[DFT-PBE] GaAl4BN6 (Cm), at 9 GPa: maximum first-shell bond length around nitrogen = 1.943 Å, volume change = -4.004 %
[PBE0] trigonal SnSi5 (P3m1, trigonal): calculated band gap = 1.20 eV